compound	system	theory	remark	result
O vacancy with added 2 H near the interface of amorphous HfO2 on amorphous SiO2 (model 2)	distance from interface 1 into the amorphous HfO2: 1.0 Å	DFT-r2SCAN	one site in one model; a metastable level in HSE06; the same calculation in HSE06 missed its lab check	+2/+1 CTL referenced to the VBM of amorphous HfO2 3.83 eV; +1/0 CTL referenced to the VBM of amorphous HfO2 0.92 eV
interstitial O atom in the vicinity of the a-HfO2/a-Al2O3 interface	4.4 Å deep in the a-HfO2 layer measured from interface 2, with bonds to 1 Hf and 2 O when charged +2, and to 3 Hf when charged -2	TASK	one site in one model; one charge is only metastable; the glass itself may hold the carrier; the same calculation in HSE06 missed its lab check	+1/0 CTL referenced to the VBM of amorphous HfO2 -0.10 eV
In vacancy close to the interface between HfO2 and the In-terminated InAs(001) surface	InAs side of interface 2 between the lower cation-terminated InAs(001) surface and HfO2, depth 0.2 Å, site bonded to 2 As and 3 O	DFT-HSE06	one site in one model; one charge is only metastable; includes a wider rearrangement of the stack; the defect moves or rebonds away from this site; not converged with the cell's size; this method missed its lab check	-2/-3 CTL referenced to the VBM of amorphous HfO2 2.86 eV; (-2/-3) charge transition level below the CBM of amorphous HfO2 2.70 eV